First-principles data

* Cd$_{6}$STe$_{5}$ in P$\bar{3}$m1, trigonal: r²SCAN volume 26.8 Å^3/atom